compound	space group	theory	result
orthorhombic Cs3AuGe4	Pmmn	r²SCAN+rVV10	shear modulus of elasticity 10 GPa; Young's modulus (Y) 26 GPa
cubic Ti3NbN4	Pm-3m	DFT (r2SCAN)	average formation energy E_f for a vacancy set 0.59 eV
tetragonal PrNiBi2	P4/nmm	DFT (r2SCAN)	mean atomic volume 25.7 A^3/atom
orthorhombic Fe7Pd6	Pbam	DFT (r2SCAN)	ρ 9.73 g/cm3; energy relative to the most stable decomposition products 59 meV per atom; atomization energy per atom 4.45 eV/atom; density of states at the Fermi level 0.45 per eV per atom